With B3LYP, we obtain for B20 CoSi [P213] (-3% uniaxial strain along [001]) (remark: doubtful: the step to a band edge, which was taken from another method's bands, may not hold here) a theoretical band gap E_g of 0.62 eV.
With HSE06@PBE, we obtain for Ca2ZrPbO6 [#225] a theoretical band gap E_g of 4.57 eV.
Calculations on ordered MgS0.5Te0.5 [#156] (biaxial ε_∥ = +1.2%, (11-20) plane) with GW (G0W0 from PBE) yield a theoretical band gap E_g of 2.54 eV.
Calculations on RbCuTaN2 [#115] (same cell size and shape as RbCuVN2) with PBE yield a theoretical band gap E_g of 0.00 eV.
With PBE0, we obtain for NaMgAs [#129] (biaxial ε_∥ = -0.75%, (001) plane) a theoretical band gap E_g of 2.47 eV.
With PBEsol, we obtain for an ultrathin sheet of ordered SnS1.5Se0.5 a theoretical band gap E_g of 0.31 eV.
With PBEsol, we obtain for Na2LiAg2F5 [#44] (at 3 GPa) a theoretical band gap E_g of 0.67 eV.
With PBE0@PBE, we obtain for TaN [I41md] (+2% biaxial strain in the (001) plane) a theoretical band gap E_g of 1.70 eV. In the lab, unstrained TaN (ε, hexagonal B35) shows a band gap of 0 eV (a metal, no gap).
Calculations on Sc4InAlN6 [#8] with PBEsol yield a theoretical band gap E_g of 0.75 eV.
Calculations on BAs [#187] with rev-vdW-DF2 yield a theoretical band gap E_g of 0.54 eV. As measured, BAs (cubic, F-43m) has a band gap of 1.81 eV.
Calculations on In3ScO6 [#146] with HSE03 yield a theoretical band gap E_g of 3.27 eV.
With HSE06, we obtain for rutile TiO2 [P42/mnm] (-1% biaxial strain in the (001) plane) a theoretical band gap E_g of 3.33 eV. In the lab, unstrained TiO2 (rutile, P42/mnm) shows a band gap of 3.02 eV (indirect).
With LDA, we obtain for Ba3ZrSn2O9 [#164] a theoretical band gap E_g of 2.13 eV.
With PBEsol, we obtain for Y2CoO4 [#139] (at 4 GPa) a theoretical band gap E_g of 0.00 eV.
With GW (G0W0 from PBEsol), we obtain for ordered In0.75Sc0.25N [#215] a theoretical band gap E_g of 1.56 eV.
With HSE06@PBE, we obtain for ordered ZnSe0.5Te0.5 [#156] (biaxial ε_∥ = +3%, (0001) plane) a theoretical band gap E_g of 1.31 eV. As measured, unstrained ZnSe0.5Te0.5 (alloy, F-43m) has a band gap of 2.12 eV.
With HSE06@PBE, we obtain for BaSrNBr [#160] (-1.2% [0001] uniaxial strain) a theoretical band gap E_g of 2.53 eV.
With HSE06@PBE, we obtain for Sn2SSe3 [P2/m] (+3.6% biaxial strain in the (001) plane, other dimensions held) a theoretical band gap E_g of 0.98 eV.
Calculations on cubic SrCl2 (biaxial ε_∥ = -1%, (001) plane) with GW (G0W0 from PBE) yield a theoretical band gap E_g of 7.63 eV. In the lab, unstrained SrCl2 (Fm-3m) shows a band gap of 7.5 eV.
Calculations on GaAl2As3 [I-4m2] (-2% biaxial strain in the (001) plane) with GW (G0W0 from PBE) yield a theoretical band gap E_g of 1.89 eV.
Calculations on Cd6S2Se3Te [P31m] (+2.4% uniaxial strain along [0001]) with PBEsol yield a theoretical band gap E_g of 0.63 eV.
Calculations on Sc2LuAlO6 [#187] (at 16 GPa) with LDA yield a theoretical band gap E_g of 3.26 eV.
Calculations on ordered W0.25Mo0.75N [#164] with PW91 yield a theoretical band gap E_g of 0.00 eV.
Calculations on KAuS5 [#72] with HSE06@PBE yield a theoretical band gap E_g of 2.58 eV.
Calculations on a sheet of ScSbSeTe2 with revPBE yield a theoretical band gap E_g of 0.95 eV.
With PBE, we obtain for BaTiO2S [#25] (biaxial ε_∥ = -0.8%, (010) plane) a theoretical band gap E_g of 1.46 eV.
With GFN1-xTB (tight binding), we obtain for ordered Ge0.7Si0.3 [#160] (-2% [11-20] uniaxial strain) a theoretical band gap E_g of 0.00 eV.
Calculations on Al3NSb2 [P3m1] (-2.4% biaxial strain in the (0001) plane) with PBEsol+D3(BJ) yield a theoretical band gap E_g of 0.00 eV.
Calculations on ordered Ge0.125Si0.875 [#25] with GFN1-xTB (tight binding) yield a theoretical band gap E_g of 0.32 eV.
Calculations on Cd3S2Te [#156] (biaxial ε_∥ = -1%, (0001) plane) with LDA yield a theoretical band gap E_g of 0.00 eV.
With vdW-DF, we obtain for HfVS4 [#115] a theoretical band gap E_g of 0.00 eV.
Calculations on GeSi5 [P3m1] (+2% uniaxial strain along [0001]) with HSE06@PBE yield a theoretical band gap E_g of 1.07 eV.